DFT results

Crystal	Space group	Functional	V0 (AFQMC) [A^3/atom]	B_AFQMC [GPa]
Ba2CaTeO6	Fm-3m	AFQMC on the volume (with the RPA's size correction and r2SCAN's curve)	14.73	116
monoclinic GaAlO3	-	AFQMC on the volume (with the RPA's size correction and r2SCAN's curve)	9.90	187
BaSrZr2O6	I-42m	AFQMC on the volume (with the RPA's size correction and r2SCAN's curve)	14.28	160
AlB4O6N	F-43m	AFQMC on the volume (with the RPA's size correction and r2SCAN's curve)	7.51	278